DFT results

Calculations on the splitting of an adsorbed C2H4 molecule into 2 CH2 adspecies on W(110) with rev-vdW-DF2 (remark: this method missed its lab check) yield an activation barrier from the adsorbed reactant of 0.81 eV and an energy of the transition state relative to the gas-phase reactant of -1.07 eV. With r²SCAN+rVV10, we obtain for the reaction Br(g) → Br(surface) on initially bare TiN(100), after adsorbing 1.4 Br per nm² (0.71 nm² cell) (remark: not checked against measurements) a mean reaction energy (from zero up to this coverage) of -3.71 eV. Calculations on the gas-phase reaction Hf(CH3)2Cp2 + SiH3NHSiH3 → Hf(N(SiH3)2)(CH3)Cp2 + CH4 (second reactant: a molecular model of an imide bridge; surface modeled: silicon nitride) with r²SCAN-D4//ωB97X-D3(BJ) (remark: not checked against measurements) yield a reaction enthalpy at 298 K of -123.1 kJ/mol. With ωB97M-V//ωB97X-D3(BJ), we obtain for the gas-phase dissociation Si(iPr)4⁺ → Si(iPr)3⁺ + iPr (remark: not checked against measurements) a dissociation energy at 0 K of 1.12 eV. With PBE0-D3(BJ), we obtain for the gas-phase reaction ZnH2 + H2O → ZnH(OH) + H2 a magnitude of the transition state's imaginary frequency of 1257 cm-1, a O-H distance in the transition state (breaking bond) of 1.285 Å, a Zn-H distance in the transition state (breaking bond) of 1.829 Å, a H-H distance in the transition state (forming bond) of 0.997 Å and a Zn-O distance in the transition state (forming bond) of 1.962 Å. With rev-vdW-DF2, we obtain for the reaction CHCHCCHCH* → CHCHCCH* + CH* on Mo(110) (remark: this method missed its lab check) an activation barrier from the adsorbed reactant of 0.56 eV. With ωB97M-V//ωB97X-D3(BJ), we obtain for the gas-phase dissociative electron attachment e⁻ + AlCl3(NCMe) → AlCl2(NCMe)⁻ (as loosely held pieces) + Cl (NCMe: acetonitrile) (remark: not checked against measurements) a thermochemical threshold energy at 0 K of 3.30 eV. With a mean-field microkinetic model on rev-vdW-DF2 (worse than guessing on published processes), we obtain for the thermal ALD process for MoSi2 with MoCl4 as the first precursor and SiH3Cl as the second reactant on Si-terminated tetragonal MoSi2(112) (doses: 10 Pa for 2 s then 100 Pa for 10 s, with 5 s purges) (remark: this model missed its lab check; some by-products' volatility is assumed; saturation is unsure, as dense layers rebuild the surface; rests on which adsorbates are assumed to crowd each other; the precursor may go on decomposing, so the real window may end far lower; the film may be impure; a dose's limit may be the assumed depth at some temperatures) a lowest temperature of the ALD window (scanned from 50 to 400 °C) of 300 °C and a highest temperature of the ALD window (scanned from 50 to 400 °C) of 400 °C.